Crystal  Symmetry  Method  Remark  Result
Er3Al5O12  Ia-3d  r²SCAN0  4f levels left out  computed minimum direct band gap 7.57 eV
hexagonal lutetium cobalt boride (LuCo3B2)  P6/mmm  BEEF-vdW  -  magnetic moment per atom 0.0 μB per atom